DFT results

Formula	Space group	System	Theory	Remark	Result	experiment
Cd1 Cu1 O1 S1	P4/nmm, No. 129	-0.75% biaxial strain parallel to (100)	PBEsol	-	cell volume per atom 15.6 Å^3/atom	-
Cu3 Ir2 Pt1	P$\bar{6}$m2, No. 187	biaxially strained by +2.25% in the (0001) plane, cell otherwise fixed	r²SCAN	-	density of states N(E) averaged over approximately E$_F$ ± 0.2 eV 1.134 states/eV per atom; E$_{strain}$ 24.26 meV atom⁻¹; ⟨σ$_∥$⟩ (tension positive) 11.94 GPa	-
Al2 As2 Ga1 P1	P3m1, No. 156	-	PBEsol+D3	-	calculated energy gap 1.14 eV	-
Co1 Ga1 Ni2	P4/mmm, No. 123	-	LAK	-	density of states N(E) averaged over approximately E$_F$ ± 0.2 eV 0.562 states/eV per atom; average electron speed at the Fermi level 3.323 10⁵ m/s; spin polarization near E$_F$ -37.62 %; maximum spin magnetic moment on a single atom 1.893 μB	-
YZrZn4	F-43m	-	PET-MAD-S 1.6 (machine-learned potential)	-	shear modulus (VRH average) 52.42 GPa; Hill Young's modulus E$_H$ 130.2 GPa; single-crystal elastic constant C11 154.1 GPa; single-crystal elastic constant C12 48.89 GPa; single-crystal elastic constant C44 52.30 GPa; ν$_H$ 0.242	-
Nb2 Se7 Sr2	Cmc2$_1$, No. 36	-	r²SCAN	-	harmonic average of the effective mass of holes over crystal directions 1.317 m0	-
ordered InAl$_{0.5}$Ga$_{0.5}$Se$_3$	P1, No. 1	at 8 gigapascals	r²SCAN	-	d$_{max}$ from Al to its first coordination shell 2.394 Å; dilatation ΔV/V -16.15 %	-
Al1 Nb1	P6$_3$/mmc, No. 194	-	HSE06	-	density of states N(E) averaged over approximately E$_F$ ± 0.2 eV 0.358 states/eV per atom; average electron speed at the Fermi level 7.439 10⁵ m/s	-
Be1 Mg3 Te4	P$\bar{4}$3m, No. 215	-	r²SCAN	-	cell volume per atom 30.8 Å^3/atom	-
Ag1 Ba1 H6 Ir1	F$\bar{4}$3m, No. 216	-	PBEsol+D3(BJ)-ATM	-	E$_f$ -0.33 eV per atom	-
Cd6 Se1 Te5	P$\bar{4}$m2, No. 115	in the Hg$_6$SeTe$_5$ lattice	B3PW91	-	calculated minimum vertical band gap 1.740 eV	-
ordered In$_{0.6}$Ga$_{0.2}$Al$_{0.2}$Sb	R3m, No. 160	-	PBEsol	-	single-crystal elastic constant C44 20.82 GPa; ν$_H$ 0.285; Vickers hardness H$_V$ from an empirical formula 3.473 GPa; v$_L$ (polycrystal) 3.765 km/s; transverse sound velocity v$_t$ of the polycrystalline aggregate 2.063 km/s; θ$_D$ from elastic constants 215.1 K	-
Ge3 Pt1 Sr1	I4mm, No. 107	uniaxial [001] strain of +1.2%	r²SCAN+SOC	-	cell volume per atom 20.6 Å^3/atom	-
HfSi2GeSe8	Cmm2	-	HSE06	doubtful: it includes the strain energy of another functional's geometry	E$_f$ -0.30 eV per atom	-
ordered Cs$_{0.5}$Rb$_{0.5}$NaSe	P4mm, No. 99	-	TASK	-	conduction-band effective mass 0.33 m0	-
ordered In$_{0.5}$Al$_{0.25}$Ga$_{0.25}$As$_{0.5}$Sb$_{0.5}$	Pm, No. 6	biaxially strained by +3% in the (001) plane, cell otherwise fixed	PBEsol	without LO-TO splitting	highest phonon wavenumber at q = 0 (without LO–TO splitting) 302 cm^-1	-
ordered Cd$_{0.5}$Zn$_{0.5}$S$_{0.75}$Te$_{0.25}$	P3m1, No. 156	-	MS0	-	cell volume per atom 24.7 Å^3/atom	-
S4 Se2 Sn2 Zr1	P3m1, No. 156	uniaxial [11$\bar{2}$0] strain of -3%	r²SCAN+D3(BJ)	-	E$_{strain}$ 8.645 meV atom⁻¹; applied uniaxial stress (σ > 0 for tension) -3.973 GPa	-
Ge1 I1 Na1 O6	P312, No. 149	-	PBEsol+D3(BJ)	-	cell volume per atom 12.2 Å^3/atom	-
Mg1 O3 Zn2	P3m1, No. 156	-	rSCAN	-	E$_f$ -2.04 eV per atom	-
Sr4RuN4	C2/c	-	LDA	-	calculated energy gap 0.00 eV	-
VCuAl	I4mm	on the lattice of TaCuAl	HSE03+SOC	-	calculated energy gap 0.00 eV	-
Hf2CN4	P-3m1	+2% uniaxial strain along [0001]	vdW-DF-cx	-	cell volume per atom 12.3 Å^3/atom	-
As1 La6 P3 Se2	C2, No. 5	+0.8% biaxial strain parallel to (100)	PET-OMat-S (machine-learned potential)	-	cell volume per atom 28.4 Å^3/atom	-
As1 Au1 Sb1	P3m1, No. 156	-	RPA@r²SCAN	-	E$_f$ 0.07 eV per atom	-
Ag2 Ge1 Hg1 Te4	I$\bar{4}$, No. 82	biaxially strained by +1.5% in the (001) plane, cell otherwise fixed	MACE-MPA-0 (machine-learned potential)	-	E$_{strain}$ 3.328 meV atom⁻¹; ⟨σ$_∥$⟩ (tension positive) 1.024 GPa	-
Hf1 In1 Pd1	Cmcm, No. 63	-	HISS	-	calculated energy gap 0.00 eV	-
Ge1 Hg2 Te4	I$\bar{4}$, No. 82	sheared by +2.25% between the [001] and [100] axes	MACE-MPA-0+D3(BJ) (machine-learned potential)	-	E$_{strain}$ 0.929 meV atom⁻¹; σ$_{shear}$ 0.410 GPa	-
Au2 Ge1 Hg1 Te4	I$\bar{4}$2m, No. 121	-	PBEsol	-	cell volume per atom 31.0 Å^3/atom	-
hexagonal Co2Ge	P63/mmc	-	r²SCAN	-	crystal density 9.448 g/cc; mean nearest-neighbour distance 2.346 Å; unit cell dimension a 3.956 Å; c 4.941 Å; avg. 1NN shell distance (Co site) 2.539 Å	density = 8.91 g/cm³ (hexagonal), a = 3.92, c = 5 Å (NiAs type)
ordered Zn$_{0.5}$Cd$_{1.5}$As$_2$O$_7$	C2, No. 5	-	r²SCAN	-	E$_f$ -1.44 eV per atom	-
ordered Cd$_{0.5}$Hg$_{0.5}$Te	I$\bar{4}$2d, No. 122	-	WC	-	calculated energy gap 0.00 eV	-